First-principles data

DFT-HSE06 run on Sn replacing Zn, plus added H, near the interface of an amorphous Al2O3 layer on amorphous InGaZn4O7, z = 0.3 Å into amorphous InGaZn4O7, with z = 0 at interface 1 (remark: one site in one model; one charge is only metastable; the glass itself may hold the carrier; its depth differs with its charge; this method missed its lab check) finished: thermodynamic transition level ε(+3/+2) relative to the valence band maximum of amorphous InGaZn4O7 = 2.52 eV